Computed values

orthorhombic PdPt₅Ge₃ in Amm2 / SCAN+rVV10 (remark: doubtful: it includes the strain energy of another functional's geometry) / ΔHf -0.48 eV per atom
monoclinic ordered Ga₀.₂₅Sc₀.₅In₀.₂₅N in P2/m / GGA-PBEsol / ΔHf -0.99 eV per atom
trigonal Zn₃SiGe₂C₃S₃ in P31c / PET-OMat-S (machine-learned potential) / ΔHf -0.03 eV per atom
orthorhombic NbZrW₂C₄ in Imma, Imma configuration, 62% heteroatomic pairs / SCAN+rVV10 (remark: doubtful: it includes the strain energy of another functional's geometry) / ΔHf -0.25 eV per atom
double perovskite Sr₂AlTaO₆ in Fm3̄m / GGA-PBEsol / ΔHf -3.15 eV per atom
NbIr2Fe in Cmcm / GGA-PBEsol / ΔHf -0.45 eV per atom
trigonal Ti₆O in P3̄1m / GGA-PBEsol / ΔHf -0.86 eV per atom
cubic VAl₄ in Im3̄m / MACE-MPA-0 (machine-learned potential) / ΔHf 0.14 eV per atom
trigonal ordered In₀.₅Ga₂.₅PBi₂ in P3m1 / N12 / ΔHf 0.06 eV per atom
monoclinic Y₂Os₂CGe₂ in C2/m / r²SCAN / ΔHf -0.71 eV per atom
hexagonal Y₃Co₂Zn₄ in P6̄ / PET-OMat-S (machine-learned potential) / ΔHf -0.31 eV per atom
monoclinic La₃Al₁₅Ti₅O₃₇ in Cc / GGA-PBEsol / ΔHf -3.06 eV per atom
LiYbCd in P-6m2 / GGA-PBEsol / ΔHf -0.21 eV per atom
Zn2Hg3SeTe4 in Immm / PET-OMat-S (machine-learned potential) / ΔHf -0.07 eV per atom
ZnAl4As4Te in R3m / HSE / ΔHf -0.59 eV per atom
tetragonal Ni₄InSn₂Sb in I4/mmm / r²SCAN / ΔHf 0.16 eV per atom